compound	space group	system	method	remark	substitutional energy [eV]
triclinic BaPtBi₃	No. 1	La_Ba, 1 in 6	PET-MAD-S 1.6 (machine-learned potential)	-	-0.01
In3AlSb4	Cm	Si substituting for Sb (site 7 of 8), 1 in 16	hybrid DFT (HSE06)	-	1.42
Sc4GeCBi	P21/m	Au substituting for Bi, 1 in 4	DFT (r2SCAN)	-	-0.09
PdNi3GeSi3	R3	Zn substituting for Pd, 1 in 4	DFT-PBEsol	-	2.11
tetragonal BeAl₂SiN₄	No. 121	Sn_Al, 1 in 16	hybrid DFT (HSE06)	doubtful: it includes the strain energy of another functional's geometry	6.56
orthorhombic TaTi₃C₄	No. 65	Sc_Ti (site 1 of 2), 1 in 12	hybrid DFT (HSE06)	doubtful: it includes the strain energy of another functional's geometry	0.85
rhombohedral TaNbW₂C₃	No. 160	Si_C (site 3 of 3), 1 in 12	DFT (r2SCAN)	-	3.14
tetragonal CuBS₂	No. 122	Ge_Cu, 1 in 8	DFT-PBEsol	-	3.70
tetragonal tristrontium silicate	No. 130	Ge_O (4-fold site), 1 in 20	hybrid DFT (HSE06)	-	8.26
triclinic Hf₂ZrSn₂Se₁₀	No. 2	Br_Se (next to 1 Hf and 2 Sn), 1 in 20	PET-OMat-S (machine-learned potential)	doubtful: it includes the strain energy of another functional's geometry	-0.91
MAX-phase Mo₂GaC	-	S_C, 1 in 8	hybrid DFT (HSE06)	-	1.26
cubic LiZrPdAl	No. 216	Ta_Zr, 1 in 8	r2SCAN+SOC	-	1.82
NbIr	P4/mmm	In substituting for Nb, 1 in 16	DFT-PBEsol	-	1.05
rhombohedral MgHf₂C	No. 160	B_C, 1 in 7	hybrid DFT (HSE06)	-	1.13
monoclinic Sc₄Sb₂AsTe	No. 10	Bi_As, 1 in 4	DFT-PBEsol	-	1.26
MgScInS4	Imma	As substituting for S (next to 1 In, 2 Mg and 1 Sc), 1 in 16	PET-OMat-S (machine-learned potential)	-	2.59
stannite Cu₂HgSnSe₄	-	Rh_Cu, 1 in 8	DFT-PBEsol	-	1.14
tetragonal Rh₃Zn	No. 139	In_Zn, 1 in 8	DFT-PBEsol	-	0.17
tetragonal Au₄Ag	No. 139	Mg_Ag, 1 in 5	DFT (r2SCAN)	doubtful	-1.20
cubic MgCu₄Bi	No. 216	Cd_Bi, 1 in 4	hybrid DFT (HSE06)	doubtful	-0.80
LuSbI6	C2	Se substituting for I (site 3 of 3), 1 in 24	vdW-DF-cx	doubtful: it includes the strain energy of another functional's geometry	1.92
trigonal Al₃B₅P₅As₃	No. 156	S_P (site 1 of 5), 1 in 15	OFR2	doubtful: it includes the strain energy of another functional's geometry	1.09
hexagonal SrCo₂Al₉	No. 191	Fe_Co, 1 in 4	DFT-PBEsol	-	0.51
cubic FrK₂As	No. 225	Ba_K, 1 in 16	PET-MAD-S 1.6 (machine-learned potential)	-	-0.54
tetragonal ZrVAg	No. 129	W_V, 1 in 8	DFT-PBEsol	-	-0.05
hexagonal Ag₆InSb	No. 187	Mg_Ag (site 1 of 2), 1 in 18	DFT-PBEsol	doubtful	-0.47
BaFe2B2O7	R32	S substituting for O (2-fold site), 1 in 28	hybrid DFT (HSE06)	not the ground state; doubtful: it includes the strain energy of another functional's geometry	2.13
orthorhombic PtSi₂	No. 58	Ga_Si, 1 in 16	PET-OMat-S (machine-learned potential)	-	0.15
rock-salt niobium carbide	No. 225	In_Nb, 1 in 16	DFT (r2SCAN)	-	5.20
tetragonal Zr₂Pd₉Ga	No. 123	Ta_Zr, 1 in 4	r2SCAN+SOC	doubtful: it includes the strain energy of another functional's geometry	1.36
monoclinic Si₇C	No. 6	Mg_Si (site 2 of 7), 1 in 28	r2SCAN+SOC	-	1.23
tetragonal VCr₃	No. 123	Nb_V, 1 in 8	DFT-PBEsol	-	0.85